{"formula": "rutile TiO2", "sg": "P42/mnm", "case": "pair made of an O-site vacancy and substitutional Al on the Ti site, charge 0, spin 1/2, about C1 symmetry, nucleus: O with 3 Ti at 1.86 to 2.00 Å, 2.0 Å from the atom with the most spin", "xc": "PBEsol on HSE06 geometries", "remark": "the sign means little, as η is near 1", "quadrupole coupling eQVzz/h of ¹⁷O [MHz]": 0.81}
{"formula": "quartz (SiO2)", "sg": "P3221", "case": "substitutional vanadium on the Si site, charge -1, spin 1, about C2 symmetry, nucleus: O with 2 Si at 1.60 to 1.63 Å, 3.56 Å from the atom with the most spin, mean of 4 alike", "xc": "r²SCAN on HSE06 geometries", "quadrupole coupling eQVzz/h of ¹⁷O [MHz]": -5.18, "net spin on the atom (in its Voronoi cell) [electrons]": 0.000}
{"formula": "monoclinic HfO2", "sg": "P21/c", "case": "pair made of an O-site vacancy and substitutional Ti on the Hf site, charge -1, spin 1/2, on the O site with 3 Hf at a mean 2.08 Å, about C1 symmetry, nucleus: O with 2 Hf at 2.02 to 2.09 Å and 1 Ti at 2.04 Å, 2.04 Å from the atom with the most spin", "xc": "hybrid DFT (HSE06)", "remark": "the sign means little, as η is near 1", "quadrupole coupling eQVzz/h of ¹⁷O [MHz]": 0.78, "field-gradient asymmetry η": 0.98}
{"formula": "sapphire (Al2O3)", "case": "substitutional Sb on the Al site, charge +1, spin 1/2, about C3 symmetry, nucleus: O with 4 Al at 1.84 to 2.00 Å, 4.2 Å from the atom with the most spin, mean of 3 alike", "xc": "DD-PBE0 on HSE06 geometries", "remark": "this charge is never the stable one; the sign means little, as η is near 1", "quadrupole coupling eQVzz/h of ¹⁷O [MHz]": 2.13}